First-principles data

Calculations on Mn$_3$AlC [Pm-3m, #221] (P = 2.5 GPa) with SevenNet-l3i5 (machine-learned potential) yield a volume of 10.9 Å³ per atom.